DFT results

Formula	Symmetry	Theory	Remark	Result	lab value
CdCrSi4O10	P4/ncc	PBEsol	-	density 3.565 g/cm³; mean distance to the nearest neighbour 1.681 Å; lattice constant a 7.329 Å; lattice constant c 15.15 Å; mean distance from the Cd site to its 4 nearest neighbours 2.283 Å	-
Co2PtPdNi4	Pmm2	r2SCAN	-	density 11.37 g/cm³; mean distance to the nearest neighbour 2.497 Å; lattice constant a 3.626 Å; lattice constant b 3.656 Å; lattice constant c 7.205 Å; mean distance from the Co site to its 12 nearest neighbours 2.567 Å	-
chromium monosulfide (CrS)	P63/mmc	r2SCAN	not the ground state	density 4.188 g/cm³; mean distance to the nearest neighbour 2.555 Å; lattice constant a 3.574 Å; lattice constant c 6.025 Å; mean distance from the Cr site to its 6 nearest neighbours 2.555 Å	density = 4.85 g/cm³ (hexagonal), a = 3.455, c = 5.766 Å (NiAs type)
titanium(IV) sulfide (TiS2)	P42/nmc	rVV10	-	density 2.531 g/cm³; mean distance to the nearest neighbour 2.291 Å; lattice constant a 3.668 Å; lattice constant c 10.93 Å; mean distance from the Ti site to its 4 nearest neighbours 2.291 Å	TiS2 (P-3m1): density = 3.22 g/cm³ (approximate)